gaseous Ru(NH2)2(CO)3 by ωB97X-D3(BJ) -> dipole moment 1.11 D
gaseous Ru(CNMe), name: (methyl isocyanide)ruthenium by ωB97M-V without VV10//ωB97X-D3(BJ) -> dipole moment 0.77 D
gaseous SiCl2(NCO), name: dichloro(isocyanato)silicon by ωB97M-V without VV10//ωB97X-D3(BJ) -> dipole moment 0.81 D
isolated neutral Sc–Pd diatomic system, μ < 0 if Pd is δ−, lowest-energy electronic solution found by scalar-relativistic r2SCAN -> dipole moment (0.6 Å apart) -3.88 D, dipole moment (0.7 Å apart) -2.44 D, dipole moment (0.8 Å apart) -2.49 D, dipole moment (0.9 Å apart) -3.15 D, dipole moment (1 Å apart) -3.86 D, dipole moment (1.1 Å apart) -4.31 D
gaseous Rh(EtCp)(cod), name: (1,5-cyclooctadiene)(ethylcyclopentadienyl)rhodium by ωB97M-V without VV10//ωB97X-D3(BJ) -> dipole moment 0.40 D
gaseous WBr3, name: tungsten tribromide by ωB97M-V without VV10//ωB97X-D3(BJ) -> dipole moment 0.00 D
an isolated pair of neutral Be and Sn atoms, lowest electronic state found, positive if the Sn end is positive by scalar-relativistic r2SCAN -> dipole moment (0.9 Å apart) 0.51 D, dipole moment (1 Å apart) 0.64 D, dipole moment (1.1 Å apart) 0.65 D, dipole moment (1.2 Å apart) 0.53 D, dipole moment (1.3 Å apart) 0.26 D, dipole moment (1.4 Å apart) -0.07 D
gaseous CH2NCCH by PBE0-D3(BJ) -> dipole moment 1.81 D, HOMO energy -7.21 eV, calculated HOMO-LUMO gap 5.43 eV, zero-point energy 129.6 kJ/mol, standard entropy at 298 K 273 J/(mol K)
an isolated pair of neutral Co and Cu atoms, lowest electronic state found, positive if the Cu end is positive by scalar-relativistic r2SCAN -> dipole moment (0.25 Å apart) -0.09 D, dipole moment (0.3 Å apart) -2.48 D, dipole moment (0.35 Å apart) -1.02 D, dipole moment (0.4 Å apart) -0.47 D, dipole moment (0.45 Å apart) -1.24 D, dipole moment (0.5 Å apart) -0.48 D
gaseous ZrCl3(dmp), name: trichloro(3-dimethylaminopropyl)zirconium by ωB97M-V without VV10//ωB97X-D3(BJ) -> dipole moment 6.27 D
gaseous LaCl3(NHMe2) by PBE0-D3(BJ) -> dipole moment 3.71 D, HOMO energy -8.42 eV, calculated HOMO-LUMO gap 7.25 eV, zero-point energy 256.7 kJ/mol, standard entropy at 298 K 468 J/(mol K), harmonic wavenumber of the strongest infrared band 306 cm-1
gaseous ReCp(C2Me2)(CO)2, C2Me2: 2-butyne by PBE0-D3(BJ) -> dipole moment 4.39 D, HOMO energy -5.36 eV, calculated HOMO-LUMO gap 4.91 eV, zero-point energy 495.3 kJ/mol, standard entropy at 298 K 510 J/(mol K), harmonic wavenumber of the strongest infrared band 2001 cm-1
gaseous OsO2(SiH3O)(OH) by ωB97X-D3(BJ) -> dipole moment 2.14 D
gaseous RuF2(NH2), name: amidodifluororuthenium by ωB97M-V without VV10//ωB97X-D3(BJ) (remark: a ground state's spin is unsure) -> dipole moment 3.90 D
gaseous Zr(N(CH3)2)3Cp by PBE0-D3(BJ) -> dipole moment 0.27 D, HOMO energy -5.50 eV, calculated HOMO-LUMO gap 5.17 eV, zero-point energy 861.6 kJ/mol, standard entropy at 298 K 606 J/(mol K)
gaseous SiCl3OCH(CH2N(CH3)2)(CH3) by PBE0-D3(BJ) -> dipole moment 3.77 D, HOMO energy -6.72 eV, calculated HOMO-LUMO gap 6.34 eV, zero-point energy 470.0 kJ/mol, standard entropy at 298 K 498 J/(mol K)